First-principles data

Calculations on AuPSe4 (P-1) with r2SCAN+D3(BJ) (remark: doubtful) yield an electron effective mass of 0.67 m₀.
With DFT (LDA), we obtain for Rb2TeBr6 (I4/m) an average volume per atom of 32.0 Å^3/atom.
With DFT (LDA), we obtain for Co2WSi2 (Fmmm) an average volume per atom of 11.9 Å^3/atom.
With DFT-r2SCAN, we obtain for ordered Ti0.5Zr0.5B2 (P6/mmm) a bulk modulus B of 250 GPa.
With SevenNet-l3i5 (machine-learned potential), we obtain for Zn3CdS4 (P-43m) an average volume per atom of 21.6 Å^3/atom.
Calculations on PbGe8Si3 (P3m1) with optB88-vdW yield an average volume per atom of 24.6 Å^3/atom.
With optB88-vdW, we obtain for HfNi4Ga (Cmmm) an average volume per atom of 13.3 Å^3/atom.
With DFT-PBEsol, we obtain for ordered Ga2.5Al0.5As2Bi (P3m1) a lowest Γ-point phonon frequency excluding acoustic modes (imaginary reported as negative) of 22.12 cm-1, an orientation-averaged phonon thermal conductivity at room temperature of 6.113 W m-1 K-1, a lattice thermal conductivity perpendicular to the c axis at room temperature of 8.018 W m-1 K-1 and a Tr(κ_L)/3 at room temperature with zero isotopic mass variance of 6.159 W m-1 K-1.
With DFT-PBEsol, we obtain for BiRhF6 (R-3) an electron effective mass of 1.00 m₀.
Calculations on Ca2PdCu (Fm-3m) with DFT-PBEsol yield a bulk modulus B of 53 GPa.
With DFT-PBEsol, we obtain for Ta2Au2In (I4/mmm) an average volume per atom of 18.4 Å^3/atom.
Calculations on Ti5Cr (Cmmm) with DFT-PBEsol yield an E_f of 0.03 eV/atom.
Calculations on AgGa3As2Te2 (P-4m2) with DFT (LDA) yield an average volume per atom of 25.5 Å^3/atom.
With DFT-r2SCAN, we obtain for zinc-blende MgSe (F-43m) (+1.5% biaxial strain in the (001) plane) an elastic strain energy of 1.655 meV per atom and an average in-plane normal stress (+ tensile, − compressive) of 0.659 GPa.
Calculations on MgPd2Al (Fm-3m) with MS2 yield a density of states within about 0.2 eV of the Fermi energy of 0.378 states/eV per atom.
With DFT-r2SCAN, we obtain for Cs3KRb2Au3Cl3 (Cm) an ε_∞ (isotropic average) of 2.974 and a directionally averaged long-wavelength refractive index of 1.724.